| crystal | system | method | remark | chemisorption or physisorption energy (negative if bound) [eV] |
|---|---|---|---|---|
| CH3CH2I adsorbed on the (0001) surface of Ru precovered with 3.1 Me-amd per nm² | 1.59 nm² cell, Me-amd: N,N'-dimethylacetamidinate | rev-vdW-DF2 | this method missed its lab check on clean surfaces | -0.60 |